Computed values

Task: estimate the r2SCAN result for a Hf vacancy ($\mathrm{V_{Hf}}$) in monoclinic HfO$_{2}$ (N↑ − N↓ equivalent to 0 μB at q = -2 and 1 μB at q = -3, higher-lying local minimum at q = -2) (remark: one charge is never the lowest (negative U); from an extrapolated curve; such values missed their lab check).
Answer: Franck–Condon relaxation energy in charge state -2 after a vertical transition from charge state -3 2.37 eV

Q: What does harmonic transition-state theory on RPBE//rev-vdW-DF2 give for the reaction MoO* → Mo* + O* on Mo/Si-terminated tetragonal MoSi2(110) (remark: only an estimate, as no saddle converged)?
A: The log10 of the forward rate coefficient in s⁻¹ at 200 °C is 4.2, the log10 of the forward rate coefficient in s⁻¹ at 300 °C is 5.7, the log10 of the forward rate coefficient in s⁻¹ at 400 °C is 6.7 and the 300 °C reverse rate constant per site at unit coverages, log10(k/s⁻¹) is 8.0.

Task: estimate the ωB97M-V/C-PCM//B3LYP-D4 result for the wet-etch step in which aqueous HF$_{2}$⁻ breaks the Mo-O bond of the MoO$_{3}$ cluster model MoO$_{2}$(OH)-OMoO$_{2}$OH (1 M etchant, 3 more waters treated explicitly, bond from the metal to the incoming group forms first) (remark: this method missed its lab check; in ωB97M-V/SMD it lies below a neighboring minimum, so is no barrier from that side; includes the metal's uptake of water; the metal may hold too few waters; forms with a further bridge, which can be much lower, were left out).
Answer: free energy at 25 °C of the third activated complex (cleavage of the Mo-O bond) with the separated reactants taken as zero -26.6 kJ mol⁻¹

Task: estimate the ωB97M-V//r2SCAN+rVV10 result for the etch reaction ZnO(s) + 2 HCl(g) + CH3CN(g) → ZnCl2(CH3CN)(g) + H2O(g) of ZnO in its bulk form [P63mc] (remark: only r2SCAN+rVV10 has a lab check's verdict).
Answer: overall energy of reaction per atom etched -0.60 eV

Task: estimate the optB88-vdW//rev-vdW-DF2 result for the reaction AlCpI* → Al(Cp)* + I* on Al/Ir-terminated IrAl(110) (remark: the same calculation in rev-vdW-DF2 missed its lab check; the saddle has no imaginary mode on a rigid slab; close to its periodic image, so may depend on the cell's size).
Answer: energy barrier for the surface reaction from the adsorbed initial state 0.69 eV

Task: estimate the r2SCAN+rVV10 result for the reaction O-Hf(OMe)3* → O-HfH(OMe)2* + H2C=O (β-hydride elimination; following O-H* + Hf(OMe)4 → O-Hf(OMe)3* + MeOH; the grafted Hf is bonded to one O and one OH of the surface) on α-cristobalite SiO2(101) with 4.9 single silanols per nm² (1.63 nm² cell) (remark: not checked against measurements; the saddle may be that of another motion).
Answer: activation energy 2.47 eV, energy barrier of the reverse surface reaction, from adsorbed products 0.12 eV and ΔE‡_overall, largest rise from any state to a subsequent one, desorption step included 3.12 eV

Q: What does LAK on r2SCAN geometries give for an O atom (bonded to 1 In and 2 Ga; 3.00 Å from the defect) at an O vacancy holding one H (charge -1; as H on metal; the missing O was bonded to 1 In and 2 Ga; nearest metals Ga at 1.7 Å, Ga at 1.9 Å, In at 2.0 Å, In at 3.2 Å and Ga at 3.2 Å) in amorphous In-Ga mixed oxide with a molar In-to-Ga ratio of 3:1 (remark: such values missed their lab check; a learned potential made the glass; it may ionize in a larger cell; metals trap two of the electrons, and in HSE06 such forms are almost never as stable as charge +1)?
A: The C_Q(¹⁷O) is 4.19 MHz.

Q: What does PBEsol give for interfacial Ag at coincident Mo(001)/TiN(001) (interfacial solute density of one atom per 0.79 nm², 8:9 surface cells in coincidence at 45°, TiN side strained by -0.7% and -0.7%) (remark: not checked against measurements; an idealized interface, with no sites tried inside the TiN)?
A: The segregation energy at the preferred site with respect to the substitutional position in bulk Mo (negative = exothermic) is -2.23 eV.

Q: What does ωB97M-V//r2SCAN+rVV10 give for the reaction Hf(NMe2)4 → Hf(NMe2)3* + NMe2* (dissociative adsorption) on InP(110) clean surface (lateral cell area of 1.47 nm²) (remark: not checked against measurements)?
A: The ΔE$_{ads}$ before reaction (negative if bound) is -2.28 eV, the energy of reaction, from isolated reactants to product is -1.22 eV and the energy change from the separated reactants to the product, at the best site located is -1.65 eV.

Task: estimate the transition-state theory on optB88-vdW//r2SCAN+rVV10 result for the reaction RuCpEt(CO)2 → Ru(C5H5)(CO)2* + Et* (RuCpEt(CO)2 = dicarbonyl(cyclopentadienyl)(ethyl)ruthenium) on bare W(110) surface (1.13 nm² surface unit cell, gas-phase pressure of 10 Pa) (remark: r2SCAN+rVV10 missed its lab check on sticking probabilities; with estimated vibrations).
Answer: log10(net TOF / s⁻¹) at 150 °C, without competing reactions 4.2, log10(net TOF / s⁻¹) at 250 °C, without competing reactions 4.2, log10(net TOF / s⁻¹) at 350 °C, without competing reactions 4.1 and log10(net TOF / s⁻¹) at 450 °C, without competing reactions 4.1

Task: estimate the r2SCAN result for wurtzite Al$_{0.67}$Sc$_{0.33}$N with 8.33% La on the cation sublattice (single-domain (0001) epitaxial film, +3% biaxial strain, alloy modeled by one Al$_{28}$Sc$_{16}$La$_{4}$N$_{48}$ SQS) (remark: the same calculation in r2SCAN+rVV10 missed its lab check).
Answer: piezoelectric charge constant d$_{33}$,f of a clamped film, perpendicular to the film plane 20.19 pm/V

Q: What does r2SCAN+rVV10//rev-vdW-DF2 give for the loss of one H atom from adsorbed C$_{2}$H$_{2}$ to the Ru(0001) surface, leaving CHC* and H* (remark: not checked against measurements)?
A: The ΔE$_{rxn}$ (species adsorbed separately) is -0.15 eV.

Task: estimate the LAK on r2SCAN geometries result for interstitial H (charge 0; as H on metal; nearest metals In at 2.0 Å, Ga at 2.1 Å, Ga at 2.7 Å, Ga at 2.7 Å and In at 2.8 Å) in amorphous InGaZnO4 (cooled at 3 K/ps) (remark: not checked against measurements; a learned potential made the glass; the structure isn't a minimum in HSE06; this form is never the stable one in HSE06).
Answer: RMS field spread σ$_{B}$ of the whole In, Ga and H EPR hyperfine pattern about its center of gravity 28.7 mT, rms width of the whole ESR spectrum from In, Ga and H hyperfine coupling with the dominant nucleus omitted 20.3 mT and participation ratio P of the spin distribution (~170-atom cell, whole cell = 1) 0.033

Task: estimate the r2SCAN+rVV10//rev-vdW-DF2 result for the surface reaction CH$_{2}$CCHCH* → CH$_{2}$CCHC* + H* on the Si-terminated PtSi(011) surface (axes b < a < c) (remark: the same calculation in rev-vdW-DF2 missed its lab check).
Answer: energy barrier for the surface reaction from the adsorbed initial state 2.42 eV

Task: estimate the r2SCAN result for the bcc Fe Σ25(710)[001] symmetrical tilt grain boundary (remark: this method missed its lab check; r2SCAN probably overstates its magnetism).
Answer: GB energy 1.051 J/m² and ΔV/A 0.23 angstrom

Q: What does r2SCAN give for polar orthorhombic (Pca21) HfO$_{2}$ with Sr on 6.25% of the cation sites and compensating vacancies on 3.12% of the O sites, with the dopants filling adjacent cation planes in turn, normal to the polar phase's b axis (Hf$_{30}$Sr$_{2}$O$_{62}$ simulation cell under stress-free conditions, homogeneous 180° switching through the Pbcm structure with oxygen crossing the metal-atom planes) (remark: not checked against measurements)?
A: The activation barrier for ferroelectric switching is 209.5 meV per formula unit, the E$_{reversed}$ − E$_{initial}$ (dopants fixed in place) is -0.1 meV per formula unit and the P$_{s}$ along c (ΔP/2) is 66.1 μC cm⁻².

Q: What does r2SCAN give for an As atom occupying a Si lattice site paired with a F atom occupying a C lattice site ($\mathrm{As_{Si}}$–$\mathrm{F_{C}}$) in 4H-SiC (charge-state-specific ground-state geometry) (remark: not checked against measurements)?
A: The lowest principal value of the elastic dipole tensor for q = +1, E$_{F}$ = E$_{VBM}$ (positive = expansive) is 5.8 eV, the middle principal elastic dipole moment at charge +1, Fermi level at VBM (sign convention: positive expands the crystal) is 13.1 eV and the largest eigenvalue of the defect force-dipole tensor at charge +1, with the Fermi level at the valence band edge (positive when the defect expands the lattice) is 20.0 eV.

Q: What does RPBE//rev-vdW-DF2 give for the reaction chain-C6* → CCCCC* + C* on Ni-terminated δ-Ni2Si(100) (axes b < a < c) (chain-C6: a chain of bare carbon atoms) (remark: the barrier may be too low, as DFT didn't follow the whole path)?
A: The energy barrier for the surface reaction from the adsorbed initial state is 1.76 eV.

Q: What does harmonic transition-state theory on rev-vdW-DF2 give for AlHF* → AlF* + H* on Al/Co-terminated CoAl(110) (remark: this method missed its lab check on barriers)?
A: The 300 °C reverse rate constant per site at unit coverages, log10(k/s⁻¹) is 11.5.

Q: What does ωB97M-V//r2SCAN+rVV10 give for atomic H adsorbed on fluorinated monoclinic ZrO2(-111), with 18.0 F per nm² (surface concentration 0.75E14 cm-2) (remark: not checked against measurements; the surface is metastable, as it has a lower form; a bond of the surface opens)?
A: The adsorption energy (negative if bound) is -0.91 eV and the E(adsorbate/surface) − E(surface) − ½E(H$_{2}$) is 1.44 eV.

Task: estimate the r2SCAN on r2SCAN+rVV10 geometries result for the reaction Zn-O + H2O → Zn-OH + H-O of one molecule with one Zn-O bond in a-Zn$_{2}$SiO$_{4}$ (at one 1.93 Å bond chosen for a low-lying TS, where the attacked Zn has 4 O neighbors and the leaving O has 1 Si and 2 Zn, at 107° and 117° to the bond) (remark: barely checked against measurements; a learned potential made the glass; other bonds change too; probably about 0.2 eV too low, to judge by coupled cluster on molecules; the search is unsure in glasses with a metal; includes the molecule's move from another atom, where it may react more easily; the attacked bond doesn't fully break).
Answer: energy barrier relative to the most stable pre-reaction complex at the bond 0.26 eV

Q: What does ωB97X-D3(BJ) give for gaseous Ca(OH)2 (name: dihydroxocalcium)?
A: The zero-point energy E$_{ZP}$ is 0.682 eV, the lowest harmonic frequency is 31 cm-1 and the largest harmonic wavenumber is 4002 cm-1.

Q: What does CCSD(T)//PBE0-D3(BJ) give for the gas-phase reaction BiH2(OiPr) → BiH2(OH) + propene (remark: not checked against measurements)?
A: The ΔH$_{rxn}$ at 298 K is 63.8 kJ mol⁻¹.

Q: What does transition-state theory on rev-vdW-DF2//r2SCAN+rVV10 give for the reaction Ti(NMe2)4 → Ti(NMe2)3* + NMe2* (Ti(NMe2)4 = tetrakis(dimethylamido)titanium) on bare Co(0001) surface (0.84 nm² surface unit cell, gas-phase pressure of 10 Pa) (remark: this method missed its lab check on sticking probabilities; crowded by its periodic images; the product can fall back, so it assumes a further step that takes 1 s; the saddle may be that of another motion)?
A: The log10(net TOF / s⁻¹) at 150 °C, without competing reactions is -0.1, the log10(net TOF / s⁻¹) at 250 °C, without competing reactions is -1.9, the log10(net TOF / s⁻¹) at 350 °C, without competing reactions is -4.6 and the log10(net TOF / s⁻¹) at 450 °C, without competing reactions is -6.4.